When W_V in orthorhombic HfVGa (Imma) (1 of 12 replaced) is calculated with WC (remark: doubtful: it includes the strain energy of another functional's geometry), the substitution energy is 0.22 eV.
When Nb_V in a sheet of VPtSe4 (1 of 6 replaced) is calculated with DFT (r2SCAN), the substitution energy is -0.29 eV.
When I_At (site 1 of 4) in monoclinic CdAt3 (C2) (1 of 24 replaced) is calculated with DFT (PBEsol), the substitution energy is -0.27 eV.
We ran DFT (r2SCAN) on Be_Ga in rock-salt gallium mononitride (1 of 27 replaced) and found that its substitution energy is 0.45 eV.